Calculated properties

[DFT-PBEsol] Ti2TaSb (P4/mmm): lowest zone-centre optic mode frequency (negative when imaginary) = 125.5 1/cm
[r2SCAN-L] MnP-type palladium monosilicide, platinum substituting for palladium (PtPd), 1 in every 16 substituted (remark: doubtful: it includes the strain energy of another functional's geometry): energy of substitution = -0.36 eV
[optB86b-vdW] Sc6FeCoAg4 (Amm2) (remark: doubtful: it includes the strain energy of another functional's geometry): mixing energy relative to Sc3CoAg2 and Sc3FeAg2 in the Cmmm structure = 0.190 meV per atom
[DFT-PBEsol] ordered Sr4As0.5P2.5 (I-4), neutral phosphorus-site vacancy (VP) (site 2 of 2), 28-atom host supercell: density of states N(E) averaged over approximately E_F ± 0.4 eV = 0.494 states/eV per atom
[DFT-HSE06] Zr4TaN4 (I4/m), (0 0 1) facet, 6.9 Å thick: theoretical bandgap energy = 0.00 eV
[DFT-r2SCAN] ordered Mg0.5Hg0.5S (Cm), (0 1 0) facet, 8.2 Å thick: theoretical bandgap energy = 2.20 eV
[DFT-PBEsol] TiVO3 (R3c), neutral titanium-site vacancy (v_{Ti}), 40-atom host supercell (remark: doubtful: the moment doesn't fit the electron count, so bands are partly filled on this k-mesh): net spin magnetisation per cell = 0.859 μB, largest on-site spin moment = 1.260 μB
[PET-OMAD-S (machine-learned potential)] PtZn7 (Fm-3m): B_0 = 111 GPa
[DFT (LDA)] ordered Mg0.5Zn0.5Sn2O3 (Cm), two-dimensional structure, 2L (remark: doubtful): CBM depth below vacuum = 3.65 eV
[optB88-vdW] PdAg5 (Cmmm): density of states N(E) averaged over approximately E_F ± 0.4 eV = 0.274 states/eV per atom
[EAM (force field)] Ta4W3Mo4 (C2/m), (1 1 0) facet, 13.3 Å thick: surface energy = 2.38 J m⁻²
[DFT-r2SCAN] lithium indium diselenide (R-3m), (10-10) facet, 6.7 Å thick: CBM depth below vacuum = 4.40 eV
[DFT-HSE06] Ba2Cu2SSe2 (C2/m), Mg substituting for Cu, 1 in 8 (remark: doubtful: it includes the strain energy of another functional's geometry): energy of substitution = -0.17 eV
[DFT-r2SCAN] GdCoB2 (Cc): theoretical bandgap energy = 0.00 eV
[DFT-r2SCAN] Fe15GaAl4 (P4/mmm), Os substituting for Fe (site 3 of 6), 6.67% Os: density of states N(E) averaged over approximately E_F ± 0.4 eV = 0.473 states/eV per atom, electron spin polarization in an energy window around E_F = -34.03 %, net spin magnetisation per cell = 35.37 μB, largest on-site spin moment = 2.765 μB
[DFT-r2SCAN] Sn2Ge3C (Cm), neutral C interstitial, 30-atom cell: density of states N(E) averaged over approximately E_F ± 0.4 eV = 0.151 states/eV per atom
[rev-vdW-DF2] FeAlGe (P4/nmm): density of states N(E) averaged over approximately E_F ± 0.2 eV = 0.598 states/eV per atom
[optB88-vdW] Pd2ZnSi2 (C2/m): density of states N(E) averaged over approximately E_F ± 0.4 eV = 0.311 states/eV per atom
[HISS] Cs2CaI4 (I4/mmm), (100) surface, 6.0 Å film (remark: doubtful: it includes the strain energy of another functional's geometry): surface energy = 0.09 J m⁻²
[DFT-r2SCAN] Ti5RhCo4 (P4/mmm), (1 0 1) facet, 11.5 Å thick (remark: doubtful: it includes the strain energy of another functional's geometry): surface energy = 2.74 J m⁻²
[r2SCAN+rVV10] YMoO4 (I4_1/amd): enthalpy of formation = -2.83 eV per atom
[r2SCAN+rVV10] ordered Ta0.5Nb0.5Mo3 (P4/mmm), hafnium substituting for niobium (HfNb), 1 in every 4 substituted: energy of substitution = 0.23 eV
[MACE-MPA-0 (machine-learned potential)] Ca4Cd3AuZn8 (Cm): shear sound speed (polycrystalline) = 1.866 km/s, θ_D^el = 224.7 K
[EAM (force field)] Ag4CuNi4 (C2/m): shear sound speed (polycrystalline) = 1.787 km/s, θ_D^el = 247.5 K
[BLYP] HfTa2Al2 (P4/mbm) (remark: doubtful: it includes the strain energy of another functional's geometry): enthalpy of formation = -0.21 eV per atom
[AM05] ZrTa2Nb3 (P4/mmm), (110) surface, 9.3 Å film: workfunction = 3.92 eV
[DFT-PBEsol] PtZn7Ag (Fmm2): theoretical bandgap energy = 0.00 eV
[DFT (LDA)] GaAl2As3 (Cmc2_1), (1 0 0) facet, 12.0 Å thick: CBM depth below vacuum = 4.19 eV
[DD-r2SCANH] Zn7SSe6 (Imm2), neutral zinc-site vacancy (VZn) (site 2 of 4), 28-atom host supercell (remark: doubtful: the moment doesn't fit the electron count, so bands are partly filled on this k-mesh): theoretical largest spacing between adjacent energy levels near the Fermi level = 1.897 eV, theoretical E_gap (HOMO-LUMO) = 0.000 eV, net spin magnetisation per cell = 1 μB, largest on-site spin moment = 0.256 μB
[PET-MAD-S 1.6 (machine-learned potential)] Ti4Ru5Al (P4/mmm): B_0 = 174 GPa
[r2SCAN+rVV10] RbCrCl3 (C2/c) (remark: not the ground state): largest on-site spin moment = 3.568 μB
[SG4] RuOsTe4 (P2/m), (110) surface, 12.8 Å film: CBM depth below vacuum = 4.11 eV